Computed values

substitutional N on an O site near the amorphous SiO2/amorphous InGaZnO4 interface, 1.3 angstroms inside the InGaZnO4 (amorphous) from interface 1 by HISS (remark: one site in one model; the glass itself may hold the carrier; the same calculation in HSE06 missed its lab check) => transition level above valence band of amorphous InGaZnO4 (0/-1) 2.83 eV
initially clean Cu(111) surface with I at a coverage of 4.6 × 10¹⁴ cm⁻², recoil ejection of CuI from the surface, 6.109 eV outward recoil normal to the surface applied to all of CuI including shared ligands, one trajectory, 9 Cu-Cu and 2 I-Cu bonds to the surface, Cu 2.22 Å below the highest atom, A = 0.66 nm², T = 0 K by r2SCAN molecular dynamics => magnetic moment within the CuI's atomic spheres (at 22.85 fs) 0.00 μB, magnetic moment within the CuI's atomic spheres (at 46 fs) 0.00 μB, magnetic moment within the CuI's atomic spheres (at 65.97 fs) 0.00 μB, magnetic moment within the CuI's atomic spheres (at 91.13 fs) 0.00 μB, magnetic moment within the CuI's atomic spheres (at 124.14 fs) 0.00 μB, magnetic moment within the CuI's atomic spheres (at 150.96 fs) 0.00 μB
amorphous InGaZnO4 with a low mass density of 4.75 g cm⁻³, O atom (of a hydroxyl; neighbours Ga at 1.87 Å (which has 4 O), Ga at 1.90 Å (4 O); H at 1.000 Å; 1.0 Å from the defect) at interstitial H (charge +1; as a hydroxyl; nearest metals Ga at 2.5 Å, Ga at 2.5 Å, Zn at 2.6 Å, In at 2.9 Å and In at 3.2 Å) by LAK with a full core hole on r2SCAN geometries (remark: such values missed their lab check; a learned potential made the glass; the structure isn't a minimum in HSE06) => shift of the onset of the O K-edge absorption (relative to the same atom without the defect) 2.02 eV, shift of the centroid of the O K-edge absorption (relative to the same atom without the defect) 1.34 eV
α-cristobalite SiO2(101) with 4.9 NH2 per nm², etch step (*O)3Si(NH2) + HF(g) + H2O(g) → (*O)2SiF(NH2) + *OH + H2O(g) (HF breaking the Si-O back bond, with H2O as the proton's relay), 1.63 nm² cell by RPBE//r2SCAN+rVV10 (remark: not checked against measurements; the surface is metastable, as it has a lower form) => co-adsorption energy of both molecules before reaction (negative if bound) -0.73 eV, reaction energy (from the separated reactants to the separated products) 1.10 eV, reaction energy (from the separated reactants to the separated products, at the best site found) -0.13 eV, reaction energy (from the separated reactants to the adsorbed products, before desorption) 0.83 eV
initially clean W(110) surface with O at a coverage of 4.7 × 10¹⁴ cm⁻², recoil ejection of WO from the surface, outward normal recoil on the WO moiety as a whole, bridging ligands shared with neighbours included, surface coordination 10 W-W/1 W-O/2 O-W, W 1.15 Å down from the highest atom, 0.85 nm² surface cell, 0 K, 16.07 eV, one trajectory, ejecta defined as the kicked atoms with ligands still bound, less any that have separated by r2SCAN molecular dynamics => rise of the departing fragment (at 14.51 fs) 0.56 Å, rise of the departing fragment (at 29.15 fs) 1.06 Å, rise of the departing fragment (at 44.85 fs) 1.56 Å, rise of the departing fragment (at 62.08 fs) 2.05 Å, rise of the departing fragment (at 80.08 fs) 2.50 Å, rise of the departing fragment (at 104.08 fs) 3.02 Å
missing Ga atom near the Al2O3/Ga-terminated GaAs(001) interface, 3.2 Å deep in GaAs, measured from interface 1 (upper cation-terminated (001) face of GaAs against Al2O3), 4 As neighbours by HSE06 hybrid DFT (remark: one site in one model; this method missed its lab check) => isotropic As-75 hyperfine coupling of the atom with the most spin (charge state -2) 398.7 MHz
hydroxylated monoclinic HfO2(-111) surface bearing 2.3 terminal OH and 2.3 bridging OH per nm², reaction O-H* + TiI4 → O-TiI3* + HI (first ligand exchange), simulation box cross-sectional area: 1.31 nm2 by RPBE//r2SCAN+rVV10 (remark: not checked against measurements) => adsorption energy before reaction (negative if bound) 0.06 eV, reaction energy (from the separated reactants to the separated products) 0.27 eV, reaction energy (from the separated reactants to the separated products, at the best site found) -0.05 eV, reaction energy (from the separated reactants to the adsorbed products, before desorption) 0.28 eV, desorption energy of the gaseous product -0.01 eV
monoclinic Cu6 Sn5 (C2/c), η′-phase structure, axes b < c < a, β = 98°, in shear on (110) along [1-10], other stresses relaxed by r2SCAN meta-GGA (remark: not checked against measurements; earlier instabilities weren't tested) => engineering shear strain at the peak stress 17.5 %
a free-standing (001) film of 8 cation layers cut from tetragonal (P42/nmc) Hf0.5Zr0.5O2, indexed on a 3.6 × 3.6 × 5.2 Å cell, Hf and Zr in alternate planes, with 2 × (O replaced by 2 F) on each face per 26 Å² cell by HSE06 on r2SCAN+rVV10 geometries (remark: this method missed its lab check; it may have no barrier to the lower form; only metastable; the k-mesh can miss a band edge) => ionisation energy (from the bulk band edge, face with the higher vacuum level) 9.59 eV, ionisation energy (from the bulk band edge, face with the lower vacuum level) 9.55 eV
monoclinic Al7 B1 N8 (Cm), K-on-B substitution, chemically ordered alloy by DD-RSH-CAM (remark: not converged with the cell's size) => zero phonon line (electron capture at charge -1) 3.83 eV, relaxation energy (electron capture at charge -1) 0.99 eV, mean phonon energy (electron capture at charge -1) 80 meV, lower bound on the Huang Rhys factor (electron capture at charge -1) 12.4, classical barrier to nonradiative capture (electron capture at charge -1) 2.05 eV, emission peak if radiative (electron capture at charge -1) 2.84 eV
CoH(PF3)4* → Co(PF3)4* + H* on Co-precovered Co/Si-terminated CoSi(100) (20.5 Co/nm²), slab area 1.56 × 10⁻¹⁴ cm² per cell by r2SCAN+rVV10//rev-vdW-DF2 (remark: the same calculation in rev-vdW-DF2 missed its lab check on clean surfaces' barriers; the energy of spin polarization is rev-vdW-DF2's; the slab's lower magnetic state isn't used) => energy of the transition state relative to the gas-phase reactant -1.04 eV
a 5-atom Co cluster on bare IrO2(110), lowest form found, unreacted with the surface by r2SCAN+rVV10 (remark: this method missed its lab check; may include a change of the surface itself; the thin slab distorts; the reference is hcp Co, though this method puts fcc lower) => energy per atom relative to the bulk metal 0.42 eV
transition state of the gas-phase protolysis Pt(CH3)2(cod) + (CH3)2NNH2 → Pt(CH3N(CH3)NH)(CH3)(cod) + CH4, singlet path; cod: 1,5-cyclooctadiene by ωB97X-D3(BJ) => magnitude of the imaginary frequency 1574 cm-1, Pt-H distance (additional bond between the two reactants) 2.04 Å, Pt-H Mayer bond order (additional bond between the two reactants) 0.12, total Hirshfeld charge on the first reactant's atoms 0.07 e
the aqueous cleavage of the Ge-Ge bond of GeH3-GeH3 (a cluster model of germanium) by F⁻ with NH4⁺, 3 further explicit waters, etchant at 1 mol/L, its parts already together, direct path with no adduct by r2SCAN-D4/SMD//B3LYP-D4 (remark: this method missed its lab check; the change with temperature is unreliable; ωB97M-V's barriers for Ge and SiGe are far above those from measured etch rates) => log10 of the Eyring rate per bond in s⁻¹ (80 °C, 1 mol/L of preassociated etchant) -9.6
the reaction SiH2I2* → SiHI2* + H* on Si-terminated NbSi2(10-12) precovered with 3.9 N(CH3)2 per nm², 1.53 nm² cell by harmonic transition-state theory on RPBE//rev-vdW-DF2 (remark: the surface itself rearranges; the layer rearranges into a higher form than its reference, and a lower one may exist; any barrier to entering the layer is left out; only an estimate, as no saddle converged) => log10 of the reaction probability per collision from the gas (300 °C, if the layer doesn't block it) -25.1
reaction Rh(acac)(cod)* → Rh(acac)* + cod* on Rh(111) precovered with 11.4 Al per nm², 1.57 nm² cell, acac: acetylacetonate, cod: 1,5-cyclooctadiene by r2SCAN+rVV10//rev-vdW-DF2 (remark: the same calculation in rev-vdW-DF2 missed its lab check on clean surfaces' barriers; a bond is so stretched that an adsorbate may be little more than its pieces; the layer has a lower arrangement that the search missed; the barrier may be far too high, as the path may not begin at the reactant's lowest pose; the saddle has no imaginary mode on a rigid slab; the surface itself rearranges; the search may have missed a lower arrangement of the layer; the slab's lower magnetic state isn't used) => activation barrier from the adsorbed reactant 1.29 eV
corundum (Al2O3), Ge-on-Al substitution neighboring a C-on-Al substitution, charge 0, atom: Al with 6 O at 1.86 to 2.19 Å and 1 C at 2.10 Å, 2.1 Å from the defect by r2SCAN meta-GGA => Bader charge of Al (ground state) 2.51 e, change in the Bader charge of Al (from the perfect crystal) -0.01 e
elementary step Mo((CH3)3CN)2(N(CH3)2)2(ads) → Mo((CH3)3CN)(N(CH3)2)2(ads) + (CH3)3CN(ads) on CO-precovered Mo(110) (4.6 CO nm⁻²), slab area 1.75 × 10⁻¹⁴ cm² per cell by rev-vdW-DF2 (remark: this method missed its lab check on clean surfaces' barriers) => activation barrier from the adsorbed reactant 0.69 eV, energy of the transition state less that on the clean surface, both relative to the gas 0.21 eV
β-Si3N4(0001) with 6.0 NH2 and 6.0 NH per nm², band of the rock of NH2 bonded to Si (one mode per cell) at the reacting site after the step N-HfCl3* + N2H4 → N-HfCl2(NHNH2)* + HCl (earlier: HfCl4 binds at N-H and loses Cl as HCl), 1.5 nm² cell by DFT (PBEsol) (remark: such values missed their lab check in r2SCAN+rVV10; the product may have lower forms; less sure, as it couples to atoms that were held) => harmonic wavenumber 829 cm-1
amorphous SiO2 layer between (0001)-oriented ruthenium electrodes with an additional 1.1 oxygen atoms per square nanometre, Si atom (bonded to 3 O at 1.63 to 1.66 Å and 1 Si at 2.51 Å; 1.4 Å from the defect's centre; 4.8 Å into the amorphous SiO2 from the electrode's outer plane) at an O vacancy (3.8 Å into the amorphous SiO2 from the electrode's outer plane) in a stack by r2SCAN ΔSCF (remark: atoms' shifts narrowly missed their lab check; one small model of the interface; the shift's zero is unsure by a few tenths of an eV; the frozen core made Si's shifts 12% too large in test molecules) => core-level Si 2p binding-energy shift (relative to the mean line 3 to 5.5 Å from the metal in the amorphous SiO2 without the defect) -1.11 eV
amorphous In-Zn-O with In:Zn = 1:2, Zn atom (bonded to 4 O; 2.57 Å from the defect) at interstitial H (charge +1; as a hydroxyl; nearest metals Zn at 2.4 Å, Zn at 2.4 Å, Zn at 2.5 Å, Zn at 2.6 Å and In at 2.6 Å) by HSE06 on r2SCAN geometries (remark: such values missed their lab check; a learned potential made the glass) => quadrupole coupling C_Q of ⁶⁷Zn 30.6 MHz
a-InGaZnO (In:Ga:Zn = 2:1:3), O atom (bonded to 1 In and 2 Ga; 2.81 Å from the defect) at interstitial H (charge +1; as a hydroxyl; nearest metals Ga at 2.4 Å, In at 2.5 Å, Zn at 2.6 Å, Zn at 2.7 Å and In at 3.2 Å) by r2SCAN meta-GGA (remark: not checked against measurements; a learned potential made the glass; includes a lasting rearrangement of the glass; without the cell's charged background, about 0.2 eV higher per unit of positive charge; with the core hole its sign may differ) => initial-state O 1s binding-energy shift (relative to its element's mean in the defect-free film) 0.17 eV, initial-state O 1s binding-energy shift (relative to the same atom without the defect) 0.08 eV
bare anatase TiO2 (001) slab, etch step (*Cl)2(*O)TiCl2 → the surface without it + TiCl4(g) (TiCl4 leaving; once the site has reacted with 4 HCl), periodic surface cell, 1.28 nm² in area by r2SCAN+rVV10 (remark: not checked against measurements; it's only for a move to another site; the saddle may be that of another motion; the surface is metastable, as it has a lower form) => activation barrier 1.23 eV, reverse barrier (from the adsorbed products) 0.13 eV
amorphous Ga-Zn oxide (Ga:Zn = 5:1), O atom (bonded to 2 Ga and 1 Zn; 2.92 Å from the defect) at interstitial H (charge +1; as a hydroxyl; nearest metals Ga at 2.4 Å, Ga at 2.4 Å, Ga at 2.5 Å, Ga at 2.9 Å and Zn at 3.1 Å) by r2SCAN meta-GGA (remark: such values missed their lab check; a learned potential made the glass) => quadrupole coupling C_Q of ¹⁷O 5.51 MHz, field-gradient asymmetry η 0.21